Computed values

RhPt2Al4 (R-3m), (10-11) surface, 10.8 Å film by HSE12s (remark: doubtful: it includes the strain energy of another functional's geometry) -> surface energy 1.81 J/m²
LaScRhSi2 (No. 119), (100) face, 6.2 Å film by LDA (remark: doubtful: it includes the strain energy of another functional's geometry) -> surface energy 1.78 J/m²
Mg2CdZnSe4 (P3m1), (11-20) surface, 8.3 Å film by r²SCAN+D3(BJ)-ATM (remark: doubtful: it includes the strain energy of another functional's geometry) -> surface energy 0.49 J/m²
Y2AgSe (No. 63), (001) face, 4.1 Å film by LDA (remark: doubtful: it includes the strain energy of another functional's geometry) -> surface energy 1.34 J/m²
BaPd2Au (No. 166), (11-20) face, 11.6 Å film by r2SCAN -> surface energy 0.93 J/m²
Pd4Cu5 (No. 139), (110) face, 11.3 Å film by r²SCAN+D3(BJ) -> surface energy 2.22 J/m²
GaAl4N5 (No. 71), (001) face, 21.7 Å film by PBEsol -> surface energy 3.30 J/m²
Co2AuCu3Sn6 (No. 149), (11-20) face, 3.5 Å film by r2SCAN -> surface energy 0.92 J/m²